Calculated properties

[DFT-PBEsol] aluminum diffusion along the Σ5 (310)[001] symmetric tilt grain boundary in fcc iridium (remark: the same calculation in r2SCAN missed its lab check): segregation energy from its most stable site in bulk Ir (negative if bound) = -0.23 eV